Calculated properties

SrGd2O4 (Pnma), (001) surface; r²SCAN+rVV10; surface energy 1.09 J/m2
B2 CoTi (110) (Pm-3m); DFT-r2SCAN; adsorption energy of whole NH3 in r2SCAN -0.98 eV
HfSc2N3 (P-3m1); DFT-r2SCAN; elongation of the equilibrium shape 1; flatness of the equilibrium shape 1; share of the equilibrium shape on its main form of face 100 %; mean surface energy of the equilibrium shape 1.52 J/m²; formation energy of a 5 nm particle -1.989 eV per atom; sphericity of the equilibrium shape 0.81
Hg2CaSe2S (Cmc21); DFT-HSE06; calculated band gap 1.57 eV
NbAg3La2Ca3F18 (Pm); DFT-r2SCAN (remark: the magnetic order is undecided); net magnetic moment 0.07 μB/atom
AlCo3Si5 (11-2) (C2/c), spin-restricted; DFT-r2SCAN; work function 4.97 eV
Ag3GeS4 (I-42m); r²SCANh; density 4.87 g/cm³; energy above competing phases 63 meV/atom
RuHf15O32 (P1); DFT-r2SCAN; formation energy -3.59 eV/atom
TaZn2N3 (Cmc21); DFT-r2SCAN; shear modulus 60 GPa; Young's modulus 161 GPa
La2Be2O5 (C2/c); DFT-PBEsol; formation energy -3.16 eV/atom
Sc2AsS (R-3m); DFT-PBEsol; volume 18.4 Å³/atom
Nb3HfC4 (Pm-3m), interstitial Cl atom (Cl_i); DFT-r2SCAN (remark: with one C atom pushed out of its site, with the framework broken); binding energy of one added Cl atom -4.54 eV
Pd4Ca3As4 (121) (Immm); RPBE (remark: on (121), with the saddle 1.53 eV below the gas); barrier to splitting gaseous O2 in RPBE 0.00 eV
wurtzstannite copper zinc tin sulphide; DFT-r2SCAN; net magnetic moment 0.00 μB/atom
TiRhCu2 (I4/mmm); r²SCAN+rVV10; net magnetic moment 0.00 μB/atom
BaCa7Zn24O32 (P1), no spin; B3LYP; volume 13.7 Å³/atom
Sn3BaS4 (Pm); DD-RSH-CAM with spin-orbit coupling; calculated band gap 1.26 eV
Gd2NCl2 (P-3m1); r²SCAN+rVV10; density 6.28 g/cm³; energy above competing phases -2 meV/atom; cohesive energy 5.45 eV/atom; states at Fermi level 0.24 per eV per atom
NiMn2 (Pnma); DFT-r2SCAN; volume 12.9 Å³/atom
Mn4Sr7GeSb4O24 (P1); DFT-r2SCAN; bulk modulus 135 GPa
NdTeSe2 (Cmcm); optB86b-vdW (remark: 4f moments left out); net magnetic moment 0.00 μB/atom
ZnMgSe2 (P-4m2); r²SCAN+rVV10; density 4.25 g/cm³; energy above competing phases 30 meV/atom; cohesive energy 3.35 eV/atom
MoPd (Pmma), (102) surface; DFT-r2SCAN; work function 4.64 eV
InZnAgTe3 (Cm); DFT-HSE06; calculated least direct gap 1.02 eV; calculated band gap with spin-orbit coupling 0.86 eV
Na2NiH4 (I4/mmm); DFT-r2SCAN; bulk modulus 44 GPa
Mn3Li24GeCl32 (I4/mmm); r²SCAN+U; shear modulus 19 GPa; Young's modulus 48 GPa
Al3ScN4 (Cm), interstitial Li atom (Li_i); DFT-r2SCAN; binding energy of one added Li atom -2.63 eV; voltage for one added Li atom -2.63 V; change of the cell's net moment with one Li atom added 0.00 μB
Nb7Fe6 (R-3m); DFT-r2SCAN; net magnetic moment 0.00 μB/atom
Ga2Au2ZrHf (P-6m2); r²SCAN+rVV10; density 12.26 g/cm³; energy above competing phases -8 meV/atom; cohesive energy 5.04 eV/atom; states at Fermi level 0.29 per eV per atom
MnFe6Ge (P-6m2); DFT-r2SCAN; mean energy of a set of vacancies 1.50 eV
Zr2Al3 (Fdd2), (151) surface; r²SCAN+rVV10; surface energy 2.00 J/m2
double perovskite strontium yttrium tantalate (001); r²SCAN+rVV10 (remark: from the mean of two faces 1.4 eV apart; about 1.6 eV more on a face of like energy); semilocal electron affinity 0.83 eV; semilocal ionisation energy 5.26 eV